Calculated properties

When a neutral vacancy on the Ti sublattice (V<sub>Ti</sub>) (site 2 of 2) in Nb2 Ru6 Ta1 Ti3 in P-3m1, no. 164 (36-atom cell, from the pure elements) is calculated with PET-OMat-S (machine-learned potential), the defect formation enthalpy ΔH<sub>f</sub> is 2.12 eV. When a neutral vacancy on the Au sublattice (V<sub>Au</sub>) in Au2 Ni7 in P-31m, no. 162 (27-atom cell, Au-rich) is calculated with r²SCAN, the defect formation enthalpy ΔH<sub>f</sub> is 0.12 eV. When neutral interstitial Li (Li<sub>i</sub>) in Cu2 Mg1 O4 in Imma, no. 74 (28-atom cell, from the pure elements) is calculated with SevenNet-l3i5 (machine-learned potential), the defect formation enthalpy ΔH<sub>f</sub> is -3.26 eV. When a neutral Cr antisite on the W site (Cr<sub>W</sub>) (site 2 of 3) in C1 Cr1 N3 W3 in P3m1, no. 156 (32-atom cell, from the pure elements) is calculated with vdW-DF-cx (remark: doubtful: it includes the strain energy of another functional's geometry), the defect formation enthalpy ΔH<sub>f</sub> is -0.28 eV. When a neutral S vacancy in MgZnSSe in P63mc (32-atom cell, from the pure elements) is calculated with HSE (remark: doubtful: it includes the strain energy of another functional's geometry), the defect formation enthalpy ΔH<sub>f</sub> is 4.11 eV. We ran optPBE-vdW on a neutral vacancy on the Cu sublattice (V<sub>Cu</sub>) (site 4 of 5) in Cu10 In1 La1 in Pmmm, no. 47 (24-atom cell, from the pure elements) (remark: doubtful: it includes the strain energy of another functional's geometry) and found that its defect formation enthalpy ΔH<sub>f</sub> is 0.32 eV. We ran HSE on a neutral Cu antisite on the Ni site (Cu<sub>Ni</sub>) in Cu7 Ni2 in P-62m, no. 189 (27-atom cell, Ni-rich) (remark: doubtful: it includes the strain energy of another functional's geometry) and found that its defect formation enthalpy ΔH<sub>f</sub> is -0.44 eV. We ran vdW-DF3-opt1 on a neutral Mg antisite on the In site (Mg<sub>In</sub>) (site 4 of 4) in In9 Mg2 Sr1 in P4/mmm, no. 123 (24-atom cell, from the pure elements) (remark: doubtful: it includes the strain energy of another functional's geometry) and found that its defect formation enthalpy ΔH<sub>f</sub> is -0.02 eV.